First-principles data

formula & symmetry & case & method & remark & result \\
\hline
MgIn$_4$ON$_4$ & Pmn2$_1$, #31 & - & r2SCAN+rVV10 & - & enthalpy of formation -0.6 eV/atom \\
Mg$_2$CdAs$_2$ & P6$_3$mc, #186 & - & HSE06 & - & calculated electronic band gap 0.8 eV \\
Cs$_2$PbSnTe$_4$ & P-1, #2 & - & HSE06 & - & calculated minimum vertical gap between the valence and conduction bands 1.88 eV \\
Co$_{27}$Ag$_{20}$Ge$_{25}$Si & P-62m, #189 & - & r²SCAN & the magnetic order is undecided & magnetization M 0.0 μ_B/atom \\
Lu$_6$Sc$_5$AlO$_{18}$ & Cm, #8 & - & r2SCAN0 & - & calculated electronic band gap 5.8 eV \\
Ca$_3$AlN$_3$ & P2$_1$/c, #14 & (100) face & r2SCAN+rVV10 & - & E$_{surf}$ 1.2 J/m² \\
Ca$_5$Ge$_2$Te$_2$ & Cmce, #64 & - & r²SCAN & - & magnetization M 0.0 μ_B/atom \\
Sm$_2$HfN$_3$ & C2/m, #12 & - & RPBE & - & N adsorption energy (RPBE) 0.33 eV \\
TlSn2F5 & P3 & - & r²SCAN & - & shear modulus of elasticity 5 GPa; E-modulus 15 GPa \\
AcRu$_2$P$_2$ & I4/mmm, #139 & - & r²SCAN & - & atomic volume 19 Å³/atom \\
K2BiNbO6 & R-3 & - & r²SCAN & - & volumetric mass density 4.90 g/cm3; energy relative to competing phases 27 meV/atom; cohesive energy E$_c$ 4.75 eV/atom \\
La$_3$Sc$_2$Si$_3$O$_9$N$_3$ & R-3c, #167 & - & HSE06 & - & calculated minimum vertical gap between the valence and conduction bands 2.65 eV; volumetric mass density 5.14 g/cm3 \\
TaCoB & Pnma & - & r²SCAN & - & volumetric mass density 12.91 g/cm3; energy relative to competing phases 42 meV/atom; cohesive energy E$_c$ 6.83 eV/atom; electronic DOS g(E$_F$) 0.63 per eV per atom \\
BaB$_2$S & P4/mmm, #123 & - & r2SCAN+rVV10 & - & atomic volume 19 Å³/atom \\
LuPd$_3$ & Pm-3m, #221 & - & r2SCAN+rVV10 & - & volumetric mass density 12.55 g/cm3; energy relative to competing phases -161 meV/atom; cohesive energy E$_c$ 5.41 eV/atom; electronic DOS g(E$_F$) 0.52 per eV per atom \\
Mn$_2$Fe$_7$Si$_3$ & P-1, #2 & (010) face & RPBE & - & N adsorption energy (RPBE) -0.90 eV \\